Calculated properties

With TM, we obtain for the F2O4Pb2Se (110) surface in C2/c (film 8.7 angstroms in thickness) an electron affinity of 2.24 eV. Calculations on the Mg2SSe4Zn3 (100) surface in Imm2 (film 8.0 angstroms in thickness) with GGA-PBEsol yield an ionization energy of 5.90 eV. Calculations on the Pb4S2Se3Sn (010) surface in Cm (film 8.5 angstroms in thickness) with r²SCAN yield a calculated Eg^dir of 1.346 eV. With GGA-PBEsol, we obtain for platinum replacing manganese in AgCu2MnSe4 in I-42m (1-in-4 replacement) a D(E) averaged from about 0.4 eV below to about 0.4 eV above EF of 0.567 states/eV per atom, a spin polarization around the Fermi energy of 29.56 %, a net spin magnetic moment per cell of 7.199 μ_B and a maximum local spin moment of 2.957 μ_B. With PBEsol+U, we obtain for gallium replacing tin in MnNa2Se4Sn in I-4 (1-in-4 replacement) (remark: doubtful) a net spin magnetic moment per cell of 0.470 μ_B and a maximum local spin moment of 4.411 μ_B. With DFT-LDA, we obtain for a two-dimensional structure of ClHLu an electron work function of 3.54 eV. Calculations on a neutral Pt vacancy (site 4 of 4) in TiPt9Cu2 in P4/mmm (48-atom cell) with r²SCAN+SOC yield a D(E) averaged from about 0.4 eV below to about 0.4 eV above EF of 0.824 states/eV per atom. Calculations on sulfur replacing oxygen (site 4 of 4) in monoclinic LaO4Ta in P21/c (1-in-16 replacement) with DFT-LDA (remark: doubtful: it includes the strain energy of another functional's geometry) yield a substitution energy E_sub of 3.99 eV. With vdW-DF-C09, we obtain for Rh substituting for Ir in CuNiIrS4 in Imma (1 in 4) a D(E) averaged from about 0.4 eV below to about 0.4 eV above EF of 0.510 states/eV per atom. Calculations on yttrium replacing platinum in sudovikovite (PtSe2) (1-in-9 replacement) with r²SCAN (remark: doubtful: it includes the strain energy of another functional's geometry) yield a substitution energy E_sub of -2.79 eV. With r²SCAN, we obtain for the (11-20) surface of Y4N3 in R-3m (3.5 Å film) an average nearest-neighbour interatomic distance of 2.171 Å, a film thickness (nucleus to nucleus) of 1.865 Å and a shortest interatomic distance d_min of 2.138 Å. With SOGGA, we obtain for the neutral oxygen interstitial in BiGdNi in F-43m (24-site supercell) a net spin magnetic moment per cell of 56 μ_B and a maximum local spin moment of 6.813 μ_B.